Simulation summary

Calculations on the gas-phase ion-pair formation e⁻ + Mo(NCMe)2 → Mo(NCMe)⁻ + MeCN⁺ + e⁻ (NCMe: acetonitrile) with r²SCAN-D4//ωB97X-D3(BJ) (remark: not checked against measurements; a ground state's spin is unsure) yield a thermodynamic threshold energy at 0 K of 12.92 eV. Calculations on the gas-phase dissociative electron attachment e⁻ + Ir(allyl)(CO)2 → Ir(allyl)(CO)⁻ + CO with CCSD(T)//ωB97X-D3(BJ) (remark: not checked against measurements) yield a thermodynamic threshold energy at 0 K of 1.18 eV. Calculations on the gas-phase dissociative ionization e⁻ + AlMe2(OCH2CF3) → AlMe2⁺ + OCH2CF3 + 2 e⁻ with CCSD(T)//ωB97X-D3(BJ) (remark: not checked against measurements) yield a thermodynamic threshold energy at 0 K of 11.46 eV. Calculations on the gas-phase dissociative electron attachment e⁻ + WCl5(NHtBu) → WCl4(NHtBu) + Cl⁻ with PBE0-D3(BJ)//ωB97X-D3(BJ) (remark: not checked against measurements) yield a thermodynamic threshold energy at 0 K of -1.51 eV. With r²SCAN-D4//ωB97X-D3(BJ), we obtain for the gas-phase dissociative electron attachment e⁻ + WCl5(OSiMe3) → WCl4(OSiMe3)⁻ + Cl (remark: not checked against measurements) a thermodynamic threshold energy at 0 K of 0.08 eV. Calculations on the gas-phase dissociative ionization e⁻ + P(SMe)3 → P(SMe)2⁺ + SMe + 2 e⁻ with ωB97M-V//ωB97X-D3(BJ) (remark: not checked against measurements) yield a thermodynamic threshold energy at 0 K of 9.31 eV. With ωB97M-V//ωB97X-D3(BJ), we obtain for gas-phase electron-impact dissociative ionization of LaCl3·py to LaCl3⁺ + neutral pyridine, with 2 electrons outgoing (py: pyridine) (remark: not checked against measurements) a thermodynamic threshold energy at 0 K of 11.50 eV. Calculations on the gas-phase dissociative ionization e⁻ + AlCl2(hmds) → AlCl(hmds)⁺ (rearranged) + Cl + 2 e⁻ (hmds: bis(trimethylsilyl)amido) with ωB97M-V//ωB97X-D3(BJ) (remark: not checked against measurements) yield a thermodynamic threshold energy at 0 K of 11.05 eV. Calculations on the gas-phase dissociative electron attachment e⁻ + Mn(OH)(hfac) → Mn(OH)⁻ + hfac (hfac: hexafluoroacetylacetonato) with r²SCAN-D4//ωB97X-D3(BJ) (remark: not checked against measurements) yield a thermodynamic threshold energy at 0 K of 3.84 eV. Calculations on the gas-phase dissociative electron attachment e⁻ + MoCl3(NCMe) → MoCl2(NCMe) + Cl⁻ (NCMe: acetonitrile) with CCSD(T)//ωB97X-D3(BJ) (remark: not checked against measurements) yield a thermodynamic threshold energy at 0 K of -0.56 eV. With B2GP-PLYP-D3(BJ)//ωB97X-D3(BJ), we obtain for the electron-impact fragmentation of Ru(PF3)5 gas into the positive ion Ru(PF3)4⁺ and the negative ion PF3⁻ (remark: not checked against measurements; the double hybrid and the other functionals disagree) a thermodynamic threshold energy at 0 K of 10.20 eV. Calculations on the gas-phase ion-pair formation e⁻ + Mn(OH)(Me-amd) → Mn(OH)⁺ + Me-amd⁻ + e⁻ (Me-amd: N,N'-dimethylacetamidinato) with r²SCAN-D4//ωB97X-D3(BJ) (remark: not checked against measurements) yield a thermodynamic threshold energy at 0 K of 9.58 eV. With ωB97M-V//ωB97X-D3(BJ), we obtain for gas-phase DEA to SnF(hmds) forming SnF + hmds⁻ (hmds: bis(trimethylsilyl)amido) (remark: not checked against measurements) a thermodynamic threshold energy at 0 K of 0.96 eV. Calculations on the gas-phase ion-pair formation e⁻ + Mo(CO)5(SMe2) → Mo(CO)4(SMe2)⁻ + CO⁺ + e⁻ with B2GP-PLYP-D3(BJ)//ωB97X-D3(BJ) (remark: not checked against measurements) yield a thermodynamic threshold energy at 0 K of 14.39 eV. Calculations on the gas-phase dissociative electron attachment e⁻ + WO2H(OiPr) → WO2H⁻ + OiPr with CCSD(T)//ωB97X-D3(BJ) (remark: not checked against measurements; some of this molecule's thresholds have a large triples correction; a ground state's spin is unsure) yield a thermodynamic threshold energy at 0 K of 3.12 eV. With PBE0-D3(BJ)//ωB97X-D3(BJ), we obtain for the gas-phase ion-pair formation e⁻ + SiF3(hmds) → SiF3⁻ + hmds⁺ (rearranged) + e⁻ (hmds: bis(trimethylsilyl)amido) (remark: not checked against measurements) a thermodynamic threshold energy at 0 K of 8.49 eV. With r²SCAN-D4//ωB97X-D3(BJ), we obtain for gas-phase CO⁺ formation via e⁻ + Cr(CO)4(OH2) → Cr(CO)3(OH2) + CO⁺ + 2e⁻ (remark: not checked against measurements) a thermodynamic threshold energy at 0 K of 15.61 eV. With PBE0-D3(BJ)//ωB97X-D3(BJ), we obtain for the gas-phase dissociative ionization e⁻ + Ge(NH2)(dmamp) → Ge(NH2) + dmamp⁺ (rearranged) + 2 e⁻ (dmamp: 1-dimethylamino-2-methyl-2-propoxo) (remark: not checked against measurements) a thermodynamic threshold energy at 0 K of 8.77 eV. Calculations on the gas-phase dissociative ionization e⁻ + AsMe2(NHtBu) → AsMe2⁺ + NHtBu + 2 e⁻ with B2GP-PLYP-D3(BJ)//ωB97X-D3(BJ) (remark: not checked against measurements) yield a thermodynamic threshold energy at 0 K of 10.55 eV. With B2GP-PLYP-D3(BJ)//ωB97X-D3(BJ), we obtain for the gas-phase dissociative ionization e⁻ + YCl3(PMe3) → YCl3 + PMe3⁺ + 2 e⁻ (remark: not checked against measurements) a thermodynamic threshold energy at 0 K of 9.30 eV. Calculations on the gas-phase dissociative electron attachment e⁻ + La(OH)(OEt)2 → La(OH)(OEt)⁻ + OEt with ωB97M-V//ωB97X-D3(BJ) (remark: not checked against measurements; a structure keeps a stray imaginary mode) yield a thermodynamic threshold energy at 0 K of 4.05 eV. Calculations on the gas-phase dissociative ionization e⁻ + GeCl3(hfac) → GeCl2(hfac)⁺ + Cl + 2 e⁻ (hfac: hexafluoroacetylacetonato) with r²SCAN-D4//ωB97X-D3(BJ) (remark: not checked against measurements) yield a thermodynamic threshold energy at 0 K of 10.27 eV. With r²SCAN-D4//ωB97X-D3(BJ), we obtain for the gas-phase ion-pair formation e⁻ + GaMe3(py) → GaMe3⁻ + pyridine⁺ + e⁻ (py: pyridine) (remark: not checked against measurements) a thermodynamic threshold energy at 0 K of 9.68 eV. Calculations on the gas-phase dissociative ionization e⁻ + ScEt2(NH2) → ScEt2⁺ (rearranged) + NH2 + 2 e⁻ with CCSD(T)//ωB97X-D3(BJ) (remark: not checked against measurements) yield a thermodynamic threshold energy at 0 K of 9.85 eV.